formula	symmetry	functional	result
SnPbSSe	P2_1/m	DFT-PBEsol	formation energy from the elements -0.50 eV per atom
GaIr2Hf	Fmmm	DFT-r2SCAN	lattice constant a 5.922 Å; b 5.923 Å; c 7.105 Å; density 16.86 g/cm³; mean nearest-neighbor separation 2.746 Å; mean Hf–neighbor distance (12 nearest neighbors) 2.818 Å
In2H2O2SeS	Pm	SevenNet-0 (machine-learned potential)	average volume per atom 17.0 Å³/atom
AlGaCuAu	Cmme	PET-OMat-S (machine-learned potential)	wavenumber of the lowest-lying optical phonon at the Brillouin zone centre (negative if imaginary) 41.16 1/cm